AM05 run on Ba2PbSc4O9 in R-3m (remark: doubtful: it includes the strain energy of another functional's geometry) finished: enthalpy of mixing ΔH_mix from the R-3m end members Ba3Sc4O9 and Pb3Sc4O9 = 27.71 meV per atom